DFT results

RbCN in R3m; r2SCAN; ρ_calc: 2.83 g/cm^3; energy relative to the most stable decomposition products: 111 meV per atom; cohesive energy Ec: 4.74 eV per atom [observed: RbCN (cubic, Fm-3m): density 2.3 g/cm³ (298 K)]